Formula	Space group	Case	experiment	Functional	Result
Sr₂MnZnO₂S₂	#8	V_Zn⁰, 32-atom cell	-	r²SCAN	computed widest band gap in the vicinity of the Fermi level 0.670 eV; computed HOMO-LUMO gap 0.176 eV
MgZn₆O₇	#8	-	-	evGW0@PBEsol	computed widest band gap in the vicinity of the Fermi level 2.609 eV; computed HOMO-LUMO gap 2.609 eV
stibnite Sb₂S₃	#62	-	band gap = 1.7 eV (antimonite)	r2SCAN50	computed widest band gap in the vicinity of the Fermi level 3.757 eV; computed HOMO-LUMO gap 3.757 eV
MgPb₂SnSe₄	#2	-	-	HSEsol	computed widest band gap in the vicinity of the Fermi level 0.675 eV; computed HOMO-LUMO gap 0.675 eV
Ge₉Si	#82	Hᵢ⁰, 40-atom cell	-	r2SCAN+D3(BJ)-ATM	computed widest band gap in the vicinity of the Fermi level 0.426 eV; computed HOMO-LUMO gap 0.000 eV
In2GaAl4P7	Imm2	Cd substituting for In, 1 in 4	-	r²SCAN	computed widest band gap in the vicinity of the Fermi level 1.393 eV; computed HOMO-LUMO gap 0.000 eV
Sn₂Ge₅Se₂Te₅	#8	V_Te⁰ (site 1 of 5), 42-atom cell	-	HSE	computed widest band gap in the vicinity of the Fermi level 0.799 eV; computed HOMO-LUMO gap 0.799 eV
Mo2SnS6	P3m1	-	-	HSE	computed widest band gap in the vicinity of the Fermi level 0.603 eV; computed HOMO-LUMO gap 0.603 eV
W2MoS4Te2	-	neutral Mo-on-Te antisite (next to 1 Mo and 2 W) in a sheet, 27-atom cell	-	HSEsol	computed widest band gap in the vicinity of the Fermi level 1.353 eV; computed HOMO-LUMO gap 1.353 eV; total spin magnetic moment of the cell 2 μB; max. atomic spin moment ms 1.945 μB
Ga₃AlP₂As₂	#115	-	-	HISS	computed widest band gap in the vicinity of the Fermi level 2.321 eV; computed HOMO-LUMO gap 2.321 eV
Rb₂SiS₃	#12	Se_S (site 1 of 3), 4.17% Se	-	DD-RSH-CAM	computed widest band gap in the vicinity of the Fermi level 5.237 eV; computed HOMO-LUMO gap 5.237 eV
CdZnSeTe	#24	V_Te⁰ (site 1 of 2), 32-atom cell	-	GGA-PBEsol	computed widest band gap in the vicinity of the Fermi level 1.126 eV; computed HOMO-LUMO gap 1.126 eV
Sn₃Ge₃Se₂Te₄	#1	V_Te⁰ (site 3 of 4), 24-atom cell	-	HSE	computed widest band gap in the vicinity of the Fermi level 0.547 eV; computed HOMO-LUMO gap 0.547 eV
Cd₅ZnSTe₅	#156	-	-	GGA-PBEsol	computed widest band gap in the vicinity of the Fermi level 0.291 eV; computed HOMO-LUMO gap 0.291 eV
InGa₇Te₂Se₆	#1	V_Se⁰ (site 5 of 6), 32-atom cell	-	GW (G0W0@r2SCAN)	computed widest band gap in the vicinity of the Fermi level 1.089 eV; computed HOMO-LUMO gap 1.089 eV
MgSeO₄	#82	S_Se, 1 in 8	-	GGA-PBEsol	computed widest band gap in the vicinity of the Fermi level 4.012 eV; computed HOMO-LUMO gap 4.012 eV
MgCd₅SeTe₅	#6	-	-	HSE12	computed widest band gap in the vicinity of the Fermi level 1.850 eV; computed HOMO-LUMO gap 1.850 eV
Sn₂Si₃C₂Ge₃	#5	Pb_Sn, 1 in 6	-	B3LYP	computed widest band gap in the vicinity of the Fermi level 1.072 eV; computed HOMO-LUMO gap 1.072 eV
monoclinic BaBiO3	C2/m	As substituting for Bi (site 1 of 2), 25% As	-	HSE	computed widest band gap in the vicinity of the Fermi level 1.625 eV; computed HOMO-LUMO gap 1.625 eV
Ga3AlAs4	P3m1	Te substituting for As (site 6 of 8), 1 in 24	Ga0.75Al0.25As (alloy, F-43m): band gap = 1.81 eV (film, 300 K, direct, reflectivity)	LAK	computed widest band gap in the vicinity of the Fermi level 1.252 eV; computed HOMO-LUMO gap 0.000 eV
BaY₂O₄	#227	-	-	HISS	computed widest band gap in the vicinity of the Fermi level 5.533 eV; computed HOMO-LUMO gap 5.533 eV
NaLaTi₂O₆	#146	Ti_La⁰, 40-atom cell	-	evGW@r2SCAN	computed widest band gap in the vicinity of the Fermi level 2.772 eV; computed HOMO-LUMO gap 2.225 eV
CaZnSi2N4	I-4	neutral Ca vacancy, 40-atom cell	-	HSE	computed widest band gap in the vicinity of the Fermi level 3.167 eV; computed HOMO-LUMO gap 0.000 eV; total spin magnetic moment of the cell 2 μB; max. atomic spin moment ms 0.227 μB
Cs₂PaF₇	#15	V_F⁰ (site 1 of 4), 40-atom cell	-	PBEsol0	computed widest band gap in the vicinity of the Fermi level 5.834 eV; computed HOMO-LUMO gap 0.717 eV; total spin magnetic moment of the cell 1 μB; max. atomic spin moment ms 0.578 μB